DFT results

With HISS, we obtain for WMoTaC3 (P-6) a computed E_gap of 0.0 eV.
With HSE06 hybrid DFT, we obtain for ZrWCoSi2 (I-4m2) (remark: doubtful; without LO-TO splitting) a highest-frequency Γ mode without LO–TO splitting of 516 1/cm.